Calculated properties

Cu4Zn2SnGeSeS3Te4 (Cm)
functional: PBEsol
mean atomic volume: 23 Å³ per atom

intermetallic BaCaPdAg (C2)
functional: HISS
mean atomic volume: 30 Å³ per atom

Ba2PbBr3I3 (P-62m)
functional: r2SCAN
mean atomic volume: 36 Å³ per atom

Cr12IrRh3 (Fm-3)
functional: PBEsol
mean atomic volume: 12 Å³ per atom